formula & symmetry & functional & remark & photon energy at which the direct absorption coefficient reaches 1 μm⁻¹ [eV] & calculated energy difference ΔE (absorption onset minus band gap) [eV] & photon energy at which the direct absorption coefficient reaches 10 μm⁻¹ [eV] & direct-transition absorption coefficient α(589 nm) [per μm] & η_max of an ideal 0.5 μm thick solar cell (direct transitions only) [%] \\
\hline
C5H4O2 & Pna21 & r²SCAN+rVV10 shifted to the HSE06 gap & - & 4.14 & 0.12 & 4.19 & 0.00 & 0.0 \\
magnesium metastannate (MgSnO3) & I4/mcm & r²SCAN shifted to the HSE06 gap & - & 3.58 & 0.29 & 5.04 & 0.00 & 0.8 \\
KLiO2Pb & C2/m & r²SCAN+rVV10 shifted to the HSE06 gap & - & 3.57 & 0.22 & 3.66 & 0.00 & 0.9 \\
Cl6RbScV & P-31c & r²SCAN+U+rVV10 shifted to the HSE06 gap & - & 3.41 & 0.08 & 3.48 & 0.00 & 1.0 \\
Br6KPbY & P-31c & r²SCAN+rVV10 shifted to the HSE06 gap & - & 5.13 & 0.14 & 5.13 & 0.00 & 0.0 \\
Br4H2HoPr & P-6m2 & r²SCAN+rVV10 shifted to the HSE06 gap & 4f levels left out & 4.42 & 0.07 & 4.91 & 0.00 & 0.0 \\
Cs2S2O3·H2O & C2/m & r²SCAN shifted to the HSE06 gap & - & 5.60 & 0.08 & 5.67 & 0.00 & 0.0 \\
F8Na2RbSn & P2/m & r²SCAN shifted to the HSE06 gap & - & 4.56 & 0.02 & 4.86 & 0.00 & 0.0 \\
Br8Co2LiRb3 & P-3m1 & r²SCAN+U+rVV10 shifted to the HSE06 gap & - & 4.18 & 0.12 & 4.44 & 0.00 & 0.0 \\
AgHf2(PO4)3 & R-3c & r²SCAN shifted to the HSE06 gap & - & 6.68 & 0.92 & 7.14 & 0.00 & 0.0 \\
Bi3ClO4 & C2/c & r²SCAN shifted to the HSE06 gap & - & 3.73 & 0.12 & 4.50 & 0.00 & 0.5 \\
SbO2(OH) & Fdd2 & r²SCAN shifted to the HSE06 gap & - & 4.08 & 0.92 & 4.96 & 0.00 & 0.1 \\
C6H18Cl2N6Pt & P2_1/c & r²SCAN+rVV10 shifted to the HSE06 gap & - & 4.34 & 0.06 & 5.87 & 0.00 & 0.0 \\
F6FeGe & P-1 & r²SCAN+U shifted to the HSE06 gap & - & 5.29 & 1.72 & 7.74 & 0.00 & 0.0 \\
C9H14F6N3P & P-1 & r²SCAN+rVV10 shifted to the HSE06 gap & - & 5.78 & 0.02 & 6.01 & 0.00 & 0.0 \\
Ba2O5Po & C2/c & r²SCAN shifted to the HSE06 gap & - & 2.95 & 0.22 & 3.51 & 0.00 & 5.0 \\